Calculated properties

A two-dimensional crystal of ZrTiSn2S8 (under an in-plane biaxial strain of +1.5%) was studied in PBE, where its mean distance to the nearest neighbour equals 2.523 Å, its height between the outermost atoms equals 2.925 Å, its shortest distance from S to its first shell of neighbours equals 2.467 Å and its longest distance from S to its first shell of neighbours equals 2.650 Å.

Na3PSe3 [P213] was studied in LDA, where its volume equals 23 Å³/atom.